Computed values

Within optPBE-vdW, monoclinic La₅Nb₂O₁₂ [C2/m, No. 12] (uniaxial [100] strain of +1.5%) is found to have a DOS near EF (about ±0.4 eV) of 0.110 states/eV per atom.